Simulation summary

Crystal  Space group  Functional  Result
Cr3Co2AsN  Fd-3m  DFT (LDA)  density 8.61 g/cm³; states at Fermi level 1.00 per eV per atom
monoclinic Pt3SiY2  Pc  DFT-r2SCAN  net magnetic moment 0.0 μB/atom
monoclinic C2O2Rb  C2/m  DFT-r2SCAN  net magnetic moment 0.0 μB/atom
tetragonal Fe8N7  P-42m  DFT-r2SCAN  volume 11 Å³/atom
tetragonal Be4KN4Y  P4/mcc  r²SCAN+rVV10  shear modulus 74 GPa; Young's modulus 186 GPa
cubic LiPd3  Fm-3m  DFT-PBE  volume 15 Å³/atom
cubic LiScSi  F-43m  DFT-PBE  density 2.16 g/cm³; cohesive energy 3.82 eV/atom
rhombohedral Br3CrNa  R3c  r²SCAN+rVV10  density 4.05 g/cm³; cohesive energy 3.13 eV/atom; states at Fermi level 0.15 per eV per atom